We ran HSE06 on TiZn3 [P4/mmm] and found that its calculated band-gap energy is 0.00 eV.
When SnH₄ [C2/c] (at p = 3 GPa) is calculated with HSE06+D3, the calculated band-gap energy is 4.87 eV.
We ran GW (G₀W₀@r2SCAN) on ZrPt2Se5Te [Cm] and found that its calculated band-gap energy is 1.11 eV.
When ZrTe₂ [R3̄m] ((0001) in-plane biaxial strain of +1%, no out-of-plane cell relaxation) is calculated with HSE06+D3(BJ), the calculated band-gap energy is 0.00 eV.
When RuAuZn₂ [Fm3̄m] is calculated with HSE06, the calculated band-gap energy is 0.00 eV.
We ran HSE06 on ordered AgCl₀.₇₅Br₀.₂₅ [I4̄2m] (-1.5% axial strain in the [001] direction) and found that its calculated band-gap energy is 2.62 eV.
We ran HSE06 on Zn₂InN [P6₃/mmc] and found that its calculated band-gap energy is 0.00 eV.
We ran PBEsol+DMFT on SrRhIrGe₂ [I4̄m2] and found that its calculated band-gap energy is 0.00 eV.
We ran PBEsol0 on InFeF6 [P-1] (-1.5% uniaxial strain along [11-20]) and found that its calculated band-gap energy is 5.84 eV.
As measured, TiS2 (P-3m1) has a band gap of 0.2 eV (approximate, degenerate semiconductor). When cubic TiS₂ is calculated with r2SCANh, the calculated band-gap energy is 0.29 eV.
We ran r2SCAN on B2NP [Pmn21] and found that its calculated band-gap energy is 0.59 eV.
When ordered In₀.₄Al₀.₆As₀.₆P₀.₄ [R3m] (biaxially strained by -1% in the (0001) plane) is calculated with RS-DDH, the calculated band-gap energy is 2.05 eV.